DFT results

According to r2SCAN+rVV10, Ca4Sb2Te in I-42d has an rms vibrational amplitude of calcium in the c direction at 298 K of 0.110 Å, a 298 K rms displacement ⟨u_⊥c²⟩^(1/2) of calcium atoms of 0.109 Å, an rms vibrational amplitude of antimony in the c direction at 298 K of 0.093 Å, a 298 K rms displacement ⟨u_⊥c²⟩^(1/2) of antimony atoms of 0.096 Å, an rms vibrational amplitude of tellurium in the c direction at 298 K of 0.109 Å and a 298 K rms displacement ⟨u_⊥c²⟩^(1/2) of tellurium atoms of 0.099 Å.
According to r2SCAN, triclinic BaCdP2O7 in P-1, No. 2 has a Ba a-axis RMS displacement at 298 K of 0.108 Å, a b-axis RMS displacement of Ba at 298 K of 0.089 Å, an rms vibrational amplitude of barium in the c direction at 298 K of 0.092 Å, a Cd a-axis RMS displacement at 298 K of 0.084 Å, a b-axis RMS displacement of Cd at 298 K of 0.139 Å and an rms vibrational amplitude of cadmium in the c direction at 298 K of 0.090 Å.